The C_i defect in elemental ruthenium (#194) (lowest-energy site, C coordinated by 6 Ru, C from CH4 with H2 released) was studied in r2SCAN (remark: this method missed its lab check on heats of solution), where its solution energy (without zero-point energy) equals 2.98 eV and its solution energy (with zero-point energy) equals 2.43 eV.
a near-interface N dangling bond with three Ga back bonds for SiO2 on polar-oriented GaN (0.9 Å into the GaN from interface 2, the N face, (000-1), of GaN against SiO2, total charge 0, reaction: N• + H2 → N-H + H) was studied in HSE06 (remark: one path at one site in one model; not checked against measurements), where its reaction energy (final less initial state) equals -0.46 eV.
Within RPA+rSE@PBEsol//r2SCAN+rVV10, SiCl4 adsorbed on bare β-Ga2O3(010) (coverage 0.73 per nm², intact) (remark: not checked against measurements; the surface is metastable, as it has a lower form; at best metastable, as a reacted form is lower in r2SCAN+rVV10) is found to have an adsorption energy (negative if bound) of -2.07 eV.
interfacial Ti in the Mo(110)/N-TiN(111) coincidence interface (N-terminated TiN) (one solute atom per 0.98 nm², with TiN strained 0.2% and -2.7% to fit a 14:13 surface-cell match at 0.8° rotation) was studied in PBEsol (remark: not checked against measurements; an idealized interface, with no sites tried inside the TiN), where its segregation energy from a substitutional site in bulk Mo (negative if bound) (most stable site) equals -1.14 eV.
Within r2SCAN+rVV10, the reaction O-H* + SiH3(NiPr2) → O-SiH3* + HNiPr2 (SiH3(NiPr2) = (diisopropylamino)silane) on methylated amorphous SiO2 (a model of SiOCH), with 2.8 Si-CH3 and 1.4 OH per nm² (1.45 nm² cell) (remark: not checked against measurements; one patch of a glass that a learned potential made; the slab may have a lower form) is found to have a reaction energy (from the separated reactants to the adsorbed products) of -1.23 eV, a reaction energy (from the separated reactants to the separated products) of -0.83 eV and a desorption energy of the gaseous product of 0.40 eV.
The reaction C3H9Si* + H2O → C3H10OSi + H* at a full inhibitor layer of (diethylamino)trimethylsilane (bound by SiMe3(NEt2) + H* → SiC3H9* + C4H11N; 2.5 per nm²) on OH-terminated amorphous HfO2 (6.7 OH nm⁻²) (supercell area 1.19 nm², p_gas = 10 Pa) was studied in transition-state theory on ωB97M-V//r2SCAN+rVV10 (remark: r2SCAN+rVV10 missed its lab check on layers' densities and losses; one patch of a glass that a learned potential made; with estimated vibrations), where its log10 of the rate constant of the reaction from the adsorbed state in s⁻¹ (250 °C) equals -6.7.
a free-standing (100) film of 2 cation layers cut from body-centred tetragonal (P42/mnm) AlN (Miller indices referred to a 5.3 × 5.3 × 3.1 Å cell, clean surface) was studied in r2SCAN on r2SCAN+rVV10 geometries (remark: not checked against measurements), where its energy of the crystal that it was cut from relative to the bulk wurtzite (P63mc) phase equals 63.7 meV per cation.
H/Cu(100) (single adatom) was studied in transition-state theory on PBEsol with r2SCAN+rVV10's prefactor (remark: the same calculation in r2SCAN+rVV10 missed its lab check on barriers), where its rate per path of hopping in the easiest direction (25 °C) equals 2e+09 s⁻¹, its rate per path of hopping in the easiest direction (100 °C) equals 1.1e+10 s⁻¹ and its rate per path of hopping in the easiest direction (250 °C) equals 7e+10 s⁻¹.
the vapor-phase conversion of SiH3CH3 and OH into SiH3CH2 and H2O by an abstraction mechanism was studied in PW6B95-D3(BJ)//ωB97X-D3(BJ), where its reaction enthalpy at 298 K equals -63.6 kJ/mol.
The reaction [CH3O3S]* + MoCl5 → Cl* + [CH3O3S]MoCl4 at a full inhibitor layer of methanesulfonic acid (bound by MeSO3H + NH2* → CH3SO3* + NH3; 3.4 per nm²), less one molecule per cell, on a-Si3N4 surface bearing 4.3 NH2 groups and 4.3 NH groups per nm² (1.16 nm² supercell) was studied in HSE06-D3(BJ)//r2SCAN+rVV10 (remark: not checked against measurements; its edge-sharing tetrahedra may be unusually reactive; its electronic state is in doubt; one patch of a glass that a learned potential made; the slab has a lower form), where its reaction energy (from the separated reactants to the adsorbed products) equals -0.08 eV.
the non-symmetric 31° GB on (-1 1 -5)_1/(2 -1 4)_2 in TiSi2 (Strukturbericht C54) (cell setting with a < b < c) was studied in r2SCAN (remark: not checked against measurements), where its grain boundary energy equals 1.53 J/m².
Within r2SCAN+rVV10, the reaction OH* + BuPO3H2 → O2P(OH)Bu* + H2O (BuPO3H2 = butylphosphonic acid) on OH-terminated a-WO3 (4.1 OH/nm²) as a model for tungsten native oxide (1.46 nm² supercell) (remark: this method missed its lab check on barriers; from a constrained structure, not a true saddle; one patch of a glass that a learned potential made) is found to have an activation barrier (from the adsorbed state) of 1.06 eV and a transition-state energy (relative to the separated reactants) of -0.60 eV.